AlAg$_{2}$NaCl$_{6}$ (R3) | HSE06 hybrid DFT | theoretical electronic band gap 4.33 eV